When orthorhombic SnGeSi14 (Amm2) is calculated with LDA (remark: doubtful: it includes the strain energy of another functional's geometry), the formation energy per atom is 0.05 eV/atom.

We ran WC on Cd6MgHg5S6Te6 (P31m) (remark: doubtful: it includes the strain energy of another functional's geometry) and found that its formation energy per atom is -0.36 eV/atom.

We ran RPBE on a 2D sheet of monoclinic WMoTe4 (C2/m) (1-layer) (remark: doubtful: it includes the strain energy of another functional's geometry) and found that its formation energy per atom is -0.19 eV/atom.

When hexagonal RbKBa6 (P-6m2) is calculated with PBE (remark: doubtful: it includes the strain energy of another functional's geometry), the formation energy per atom is 0.11 eV/atom.

We ran MACE-MPA-0+D3(BJ) (machine-learned potential) on monoclinic Hf2ZrTiS8 (C2/m) and found that its formation energy per atom is -1.60 eV/atom.

When HfTi2N3 (P-3m1) is calculated with r2SCAN (remark: doubtful: it includes the strain energy of another functional's geometry), the formation energy per atom is -1.96 eV/atom.

We ran PBE on monoclinic Mg2Ge2As3P (C2) and found that its formation energy per atom is -0.29 eV/atom.

We ran PBE on monoclinic Li3Mg2 (C2/m) and found that its formation energy per atom is -0.04 eV/atom.